Simulation summary

Task: estimate the HSE06 result for Hf2 In1 Pd2 Sb1(101) (I$\bar{4}$2d) (Pd-terminated, with HfSb beneath, from the bulk band edges).
Answer: E$_{vac}$ − E$_{CBM}$ 3.6 eV

Q: What does HSE06 give for Cr1 O7 P2 Sr1(100) (P2$_1$/c) (Sr-terminated, with O beneath, from the bulk band edges)?
A: The E$_{vac}$ − E$_{CBM}$ is -0.5 eV.

Task: estimate the HSE06 result for the (110) surface of YNbO2(SeO3)2 (Cmce) (ending in 3 O over 3 O and OSe, from the bulk band edges).
Answer: E$_{vac}$ − E$_{CBM}$ 4.3 eV

Q: What does r2SCAN give for F1 Li1 N8 Si4 Sr4(110) (P4nc) (terminated by half a plane of N, with Si beneath, from the bulk band edges)?
A: The E$_{vac}$ − E$_{CBM}$ is 1.4 eV.

Q: What does HSE06 give for B2 C2 Mg1(110) (Pnnm) (B-terminated, with C and B beneath, from the bulk band edges)?
A: The E$_{vac}$ − E$_{CBM}$ is 1.9 eV.

Q: What does HSE06 give for the (001) surface of Ga3AlN4 (Pm) (ending in GaN over AlN, from the bulk band edges)?
A: The E$_{vac}$ − E$_{CBM}$ is 2.6 eV.

Q: What does HSE06 give for Bi2 Pt4 Sb2 Ti3(001) (I$\bar{4}$2m) (terminated by half a plane of Pt, with TiBi$_2$ beneath, from the bulk band edges)?
A: The E$_{vac}$ − E$_{CBM}$ is 3.8 eV.

Task: estimate the HSE06 result for the (010) surface of BeSnAsP (Cc) (ending in P over Be, from the bulk band edges).
Answer: E$_{vac}$ − E$_{CBM}$ 4.0 eV

Task: estimate the HSE06 result for O5 Si1 Zn2(110) (Imm2) (terminated by half a plane of O, with ZnO beneath, from the bulk band edges).
Answer: E$_{vac}$ − E$_{CBM}$ 3.3 eV

Task: estimate the r2SCAN result for trirutile-type Al$_2$TeO$_6$(101) (O-terminated, with Al, O, O and Te beneath, from the bulk band edges).
Answer: E$_{vac}$ − E$_{CBM}$ 4.3 eV

Q: What does r2SCAN give for the (100) surface of CaZn2(PO4)2 (P-1) (ending in 3 O over ZnO, from the bulk band edges)?
A: The E$_{vac}$ − E$_{CBM}$ is 3.4 eV.

Task: estimate the r2SCAN result for the (112) surface of MgCrO$_4$ (magnesium chromate(VI)) (Cmcm) (O-terminated, with O beneath, from the bulk band edges).
Answer: E$_{vac}$ − E$_{CBM}$ 5.7 eV

Q: What does HSE06 give for the (011) surface of Ba3TaAs3O (Pnma) (ending in BaAs over BaAs and TaO, from the bulk band edges)?
A: The E$_{vac}$ − E$_{CBM}$ is 2.1 eV.

Task: estimate the r2SCAN result for the (110) surface of CaSnO$_3$ (calcium metastannate) (Imma) (terminated by half a plane of CaO, with O beneath, from the bulk band edges).
Answer: E$_{vac}$ − E$_{CBM}$ 3.7 eV

Task: estimate the HSE06 result for the (11-3) surface of CdZnTe2 (Cm) (ending in CdZnTe2 over CdZnTe2, from the bulk band edges).
Answer: E$_{vac}$ − E$_{CBM}$ 3.8 eV

Task: estimate the HSE06 result for Cl1 O4 Sb3(210) (P2/c) (SbOCl-terminated, with Sb beneath, from the bulk band edges).
Answer: E$_{vac}$ − E$_{CBM}$ 2.8 eV

Q: What does HSE06 give for La1 S6 Y3(30$\bar{1}$) (P2$_1$/m) (S-terminated, with 2 S beneath, from the bulk band edges)?
A: The E$_{vac}$ − E$_{CBM}$ is 4.7 eV.

When BaTiO3 (P4mm) is measured, the electron affinity is 3.82 eV.
Q: What does r2SCAN give for the (100) surface of BaTiO$_3$ (barium metatitanate) (Amm2) (BaO-terminated, with TiO$_2$ beneath, from the bulk band edges)?
A: The E$_{vac}$ − E$_{CBM}$ is 0.4 eV.

Task: estimate the r2SCAN+U result for the (01-12) surface of Sr3YCoO6 (R-3c) (ending in half a plane of Co over O, from the bulk band edges).
Answer: E$_{vac}$ − E$_{CBM}$ 1.6 eV

Task: estimate the r2SCAN result for tetragonal double perovskite strontium zinc tungstate(100) (O-terminated, with O beneath, from the bulk band edges).
Answer: E$_{vac}$ − E$_{CBM}$ 3.1 eV

Task: estimate the r2SCAN result for F1 Ga1 O4 S1(001) (C2/c) (terminated by half a plane of Ga, with O beneath, from the bulk band edges).
Answer: E$_{vac}$ − E$_{CBM}$ 4.8 eV

Q: What does r2SCAN give for the (310) surface of Y2VO4(PO4) (I-4m2) (ending in O (out of YVO2) over O, O, YP and O, from the bulk band edges)?
A: The E$_{vac}$ − E$_{CBM}$ is 4.4 eV.

Task: estimate the HSE06 result for Pb3 Sn1 Te4(001) (P4/mmm) (PbTe-terminated, with PbTe and SnTe beneath, from the bulk band edges).
Answer: E$_{vac}$ − E$_{CBM}$ 3.7 eV

Q: What does r2SCAN+rVV10 give for N2 Pr4 Te3(011) (Pnma) (Te-terminated, with Pr beneath, from the bulk band edges) (remark: 4f levels left out)?
A: The E$_{vac}$ − E$_{CBM}$ is 3.6 eV.